DFT results

| Compound | Space group | Case | experimental value | Functional | Remark | Result |
|---|---|---|---|---|---|---|
| NaBi3(0001) slab | #194 | 5.6 Å film | - | PET-MAD-S 1.6 (machine-learned potential) | - | E_surf 0.2 J/m² |
| MoSi2-type FeAl2(100) slab | #139 | 8.9 Å film | - | r2SCAN+rVV10 | doubtful: it includes the strain energy of another functional's geometry | E_surf 3.1 J/m² |
| Pt3NiGeSi3 | #6 | - | - | DFT (r2SCAN) | - | electronic DOS in a window of about ±0.4 eV centered on the Fermi energy 0.255 states/eV per atom |
| Ba2CaF6(11-20) slab | #164 | 8.5 Å film | - | HSE06@PBE | - | calculated band gap 7.5 eV |
| InBNAs | R3m | (11-20) surface, 5.2 Å film | - | DFT (PBEsol) | - | work function Φ 4.8 eV |
| MoO2 | - | two-dimensional structure | - | DFT (PBEsol) | - | E_vac − E_VBM 6.7 eV |
| ZnWO4 | C2/c | sheet, 3 layers | - | r2SCAN+rVV10 | - | cleavage energy 0.4 J/m² |
| Co2FeSi | Fm-3m | Ge substituting for Si, 25% Ge | - | DFT (PBE) | - | unit-cell edge length a 5.655 Å; mean dopant–neighbour distance over the 8 closest atoms 2.477 Å; relative change in volume per atom 1.536 % |
| rocksalt CsF | - | - | - | rSCAN | - | hole effective mass mh* harmonically averaged over directions 1.954 m_e |
| beta-Si3N4 | P63/m | (0001) surface, 5.8 Å film | Si3N4 (phase not stated): mean surface energy 1.8 J/m² (clean powder) | r2SCAN+D3(BJ) | doubtful: it includes the strain energy of another functional's geometry | E_surf 3.1 J/m² |
| hcp Ag(0001) slab | - | 18.8 Å film | Ag (Fm-3m): work function 4.26 eV (flagged relatively uncertain, photoemission) | RPBE | - | work function Φ 4.3 eV |
| Ni2Al5 | #139 | - | - | SevenNet-0 (machine-learned potential) | - | elastic modulus C11 152.7 GPa; elastic modulus C12 115.1 GPa; elastic modulus C13 83.83 GPa; elastic modulus C33 101.2 GPa; elastic modulus C44 -7.19 GPa |
| ordered NiGe0.5Si0.5(100) slab | #31 | 8.4 Å film | - | DFT (PBEsol) | - | E_surf 1.9 J/m² |
| YPbPS | - | thin film exposing the (110) face, about 12 Å thick (on the ordered crystal's own axes), with Bi for the outermost Y | - | hybrid DFT (HSE06) | - | conduction band minimum below the vacuum level 3.6 eV |
| RuAl2B6 | R-3m | neutral B vacancy, 36-atom cell | - | DFT (PBE) | - | mean outward NN displacement Δr around the defect 0.076 Å; greatest distance moved by any host atom 0.635 Å |
| KAlF4 | #127 | neutral F self-interstitial, 24-atom cell, from the pure elements | - | DFT (r2SCAN) | doubtful: it includes the strain energy of another functional's geometry | ΔEf 1.0 eV |
| ordered Hf0.5Zr0.5O2 | #115 | neutral Zr vacancy, 24-atom cell | - | DFT (LDA) | - | net spin magnetisation per cell 4 μ_B; largest local spin magnetic moment μ_spin 0.526 μ_B |
| ordered Mg0.25Zn0.75O | #38 | - | - | DFT (PBE) | - | unit-cell edge length a 3.292 Å; length of lattice vector b 7.913 Å; unit-cell parameter c 7.890 Å; D_calc 4.596 g/cm³; mean nearest-neighbour (NN) spacing 1.967 Å; min. internuclear distance 1.960 Å |
| L11 NiCu | - | - | - | DFT (r2SCAN) | - | electronic DOS in a window of about ±0.4 eV centered on the Fermi energy 1.055 states/eV per atom |
| Bi2Te3 | #166 | two-dimensional structure, 2 layers | - | PBE+D3(BJ) | - | cleavage energy 0.5 J/m² |
| GeCSi2O8 | #143 | - | - | DFT (PBEsol) | - | electron band mass 0.82 m_e |
| In2GaSb3 | #119 | - | - | MACE-MPA-0 (machine-learned potential) | - | volume 34 Å³ per atom |
| löllingite (FeAs2) | - | (100) surface plane, 10.5 Å film | - | DFT (PBEsol) | - | E_surf 2.4 J/m² |
| fcc Ti | - | neutral Ti self-interstitial, 27-atom cell, from the pure elements | - | DFT (PBE) | doubtful: it includes the strain energy of another functional's geometry | ΔEf 3.6 eV |